First-principles data

optB88-vdW//rev-vdW-DF2 run on deposition of solid Mo from MoO₂I₂ vapor and 3/2 equiv of gaseous HCHO with 3/2 CO₂, 1/2 H₂O and 2 HI as gas-phase byproducts (remark: this method missed its lab check, putting depositions too far uphill) finished: ΔE_rxn (electronic) = 0.32 eV, free energy change of the reaction at 200 °C, 1 bar of each gas = -0.55 eV, free energy change of the reaction at 300 °C, 1 bar of each gas = -0.71 eV, free energy change of the reaction at 400 °C, 1 bar of each gas = -0.87 eV
RPBE//rev-vdW-DF2 run on reaction Rh(CH2CHCH2)3(g) + 3/4 CH3OH(g) → Rh(s) + 3 CH3CHCH2(g) + 3/4 CO(g) (remark: this method missed its lab check, putting depositions too far uphill) finished: ΔE_rxn (electronic) = -1.31 eV, free energy change of the reaction at 200 °C, 1 bar of each gas = -3.18 eV, free energy change of the reaction at 300 °C, 1 bar of each gas = -3.54 eV, free energy change of the reaction at 400 °C, 1 bar of each gas = -3.89 eV
optB88-vdW//rev-vdW-DF2 run on reaction 1/2 [RuF5]2(g) + 5/4 [AlH(CH3)2]2(g) → Ru(s) + 5/2 Al(CH3)2F(g) + 5/2 HF(g) (remark: this method missed its lab check, putting depositions too far uphill) finished: ΔE_rxn (electronic) = -5.96 eV, free energy change of the reaction at 200 °C, 1 bar of each gas = -8.36 eV, free energy change of the reaction at 300 °C, 1 bar of each gas = -8.86 eV, free energy change of the reaction at 400 °C, 1 bar of each gas = -9.36 eV